First-principles data

r²SCAN+rVV10 predicts that the ligand transfer F* + AlCl(CH3)2 → Cl* + AlF(CH3)2, which hands Cl to a top Ga atom (originally bonded to 5 F) on 5-coordinated surface site of GaF₃ (011̄2) (simulation cell with a 2.01 nm² cross-section parallel to the surface) (remark: the ligand ends on another atom) has a Cl-Ga distance in the product between the atoms that were meant to bond of 3.86 Å.
r²SCAN+rVV10 predicts that the ligand transfer F* + SiHCl(CH3)2 → Cl* + SiHF(CH3)2, which hands Cl to a top Ga atom (originally bonded to 3 F and 2 O) on F-terminated β-Ga₂O₃(010) (11.6 F/nm²) (simulation cell with a 1.37 nm² cross-section parallel to the surface) (remark: the ligand ends on another atom; the surface is metastable, as it has a lower form) has a Cl-Ga distance in the product between the atoms that were meant to bond of 3.57 Å.